Calculated properties

TiTaIr2 (space group P4/mmm) was studied in DFT (PBEsol), where its bulk modulus equals 277 GPa.